Calculated properties

HSE06 gives an Au interstitial in monoclinic Al₇GaN₈ in Cm (chemically ordered alloy) a r_min(Au–N), charge state q = +1 of 1.95 Å and a r_min(Au–N), charge state q = -1 of 2.12 Å.

r2SCAN predicts that interstitial Au in YAl3N4 in Cm (an ordered alloy) (remark: the guest may have taken a host atom's site; this charge state isn't settled) has a r_min(Au–N), charge state q = -2 of 2.42 Å and a r_min(Au–N), charge state q = -3 of 2.45 Å.